First-principles data

Formula & Case & Theory & Remark & Result \\
\hline
amorphous In-Ga-Zn oxide (In:Ga:Zn = 2:2:1) & Zn atom (bonded to 4 O at 1.91 to 2.02 Å), defect-free, quenched sample 3 & LAK on r2SCAN geometries & such values missed their lab check; a learned potential made the glass & ⁶⁷Zn NQCC (C_Q) 22.2 MHz \\
amorphous InGaZnO4 of low density (4.75 g/cm³) & Zn atom (bonded to 4 O; 3.75 Å from the defect) at interstitial H (charge -1; as H on metal; nearest metals Zn at 1.6 Å, In at 2.1 Å, Zn at 2.1 Å, Ga at 3.0 Å and In at 3.2 Å) & LAK on r2SCAN geometries & such values missed their lab check; a learned potential made the glass; usually not the lowest form at this charge & ⁶⁷Zn NQCC (C_Q) 26.6 MHz \\
amorphous indium gallium zinc oxide with an atomic ratio of In:Ga:Zn = 5:1:6 & Zn atom (bonded to 4 O; 3.85 Å from the defect) at an O vacancy (charge 0; the missing O was bonded to 4 In; nearest metals In at 1.5 Å, In at 2.1 Å, In at 2.2 Å, In at 2.6 Å and Zn at 3.7 Å) & HSE06 on r2SCAN geometries & such values missed their lab check; a learned potential made the glass & ⁶⁷Zn NQCC (C_Q) 19.2 MHz \\
amorphous Ga-Zn-O with Ga:Zn = 1:5 & Zn atom (bonded to 4 O; 3.38 Å from the defect) at an O vacancy holding one H (charge -1; as H on metal; the missing O was bonded to 2 Ga and 1 Zn; nearest metals Ga at 1.7 Å, Zn at 1.8 Å, Ga at 2.5 Å, Zn at 3.1 Å and Zn at 3.3 Å) & r2SCAN & such values missed their lab check; a learned potential made the glass; metals trap two of the electrons, and in HSE06 such forms are almost never as stable as charge +1 & ⁶⁷Zn NQCC (C_Q) -24.7 MHz; electric field gradient asymmetry parameter 0.64 \\